LiGdH2O (Pnma) by DFT (r2SCAN) → volume 10 Å³ per atom
Th2HgTe (Fm-3m) by r²SCAN+rVV10 → volume 28 Å³ per atom
MoGa2 (Cmcm) by r²SCAN+rVV10 → volume 15 Å³ per atom
LiLaH2O (Pnma) by DFT (r2SCAN) → volume 11 Å³ per atom
YPd4AgHg (Cmmm) by DFT (r2SCAN) → volume 17 Å³ per atom
Ti5TaC3 (C2/m) by DFT (r2SCAN) → volume 13 Å³ per atom
Al4Si2C5 (C2/c) by DFT (r2SCAN) → volume 11 Å³ per atom
IrNb3Mo2Te8 (P1) by r²SCAN+rVV10 → volume 26 Å³ per atom